Sr₂Pt₄AgP₃ [P4̄m2] was studied in r2SCAN meta-GGA, where its volumetric mass density equals 10.23 g/cm³, its mean nearest-neighbor separation equals 2.585 Å, its unit-cell parameter a equals 4.366 Å, its unit-cell edge length c equals 9.841 Å and its avg. 1NN shell distance (P site) equals 2.494 Å.